Computed values

GGA-PBEsol run on Na3Ba3PBi2 (space group P-62m) finished: directionally averaged hole effective mass (harmonic mean) = 0.185 m_0, isotropic shear modulus μ (Hill approximation) = 18.42 GPa, E_VRH = 45.47 GPa, single-crystal elastic constant C11 = 48.41 GPa, single-crystal elastic constant C12 = 16.79 GPa
rev-vdW-DF2 run on Pd5SnSe2 (space group I4/mmm) (remark: doubtful: it includes the strain energy of another functional's geometry) finished: formation energy from the elements = -0.30 eV per atom
r2SCAN+rVV10 run on PbO (space group I4/m), bismuth-on-lead substitution, 1-in-12 replacement finished: energy of substitution = 0.98 eV
HSE06 hybrid DFT run on Zn2HgTe3 (010) (space group Imm2), 6.6 Å thick finished: electron affinity χ = 3.45 eV
HSE06 hybrid DFT run on Ni3N (space group P6322), (11-20) surface, 4.5 Å film finished: calculated band gap = 0.00 eV
PBEsol+DMFT run on AgPdY2 (110) (space group P4/mmm), 9.9 Å thick finished: largest local d moment surviving at long times in the paramagnet = 0.000 μ_B, highest instantaneous on-site magnetic moment of the d electrons = 0.771 μ_B, quasiparticle mass renormalization = 1.002
HSE06 hybrid DFT run on MnMo4B2Si (space group Fmmm), chromium-on-molybdenum substitution, 1-in-16 replacement (remark: not the ground state) finished: density of states within about 0.4 eV of the Fermi energy = 0.366 states/eV per atom, degree of spin polarisation around E_F = 26.73 %, M_tot per cell = 14.19 μ_B, highest spin moment of any atom = 3.300 μ_B
HSE06 hybrid DFT run on Ni2TiSi2 (space group I4/mmm) finished: formation energy from the elements = -0.66 eV per atom
HISS run on HgZn2SSe2 (space group Cm), (010) surface, 6.0 Å film finished: calculated minimum direct band gap = 2.812 eV
GGA-PBEsol run on GaIn3AlPt (space group I212121) finished: formation energy from the elements = -0.26 eV per atom
r2SCAN meta-GGA run on AlInSr3Si2 (space group Imm2) finished: average volume per atom = 29.0 Å³ per atom
HSE06 hybrid DFT run on Cu5Pd4 (100) (space group I4/mmm), 8.0 Å thick finished: calculated band gap = 0.00 eV